Simulation summary

Q: What does DFT-PBEsol give for the band of the antisymmetric Hf-O stretch of OH bonded to Hf (one mode per cell) at the reacting site before the step Hf-O-H* + Hf(NMe2)4 → Hf-O-Hf(NMe2)3* + HNMe2 (earlier: HfCl4 binds at O-H and loses Cl as HCl, then H2O replaces the grafted group's Cl with OH, releasing HCl (three times)) on (101) surface of α-cristobalite SiO2 with 4.9 Q³ silanols/nm² (1.6 nm² cell) (remark: not checked against measurements; less sure, as it couples to atoms that were held; rough, from few k-points)?
A: The IR intensity per cell summed over both in-plane directions is 250 km/mol.

Task: estimate the DFT-HSE06 result for the (Mg_{Hf}–Ta_{Hf}) defect complex in ferroelectric orthorhombic HfO2 (charge 0, spin 1/2, about C1 symmetry, nucleus: O with 1 Mg at 2.10 Å and 2 Hf at 2.24 Å, with the most spin) (remark: this charge is never the stable one; the electron may be partly the host's own).
Answer: site-projected net spin of p character (PAW sphere) 0.680 electrons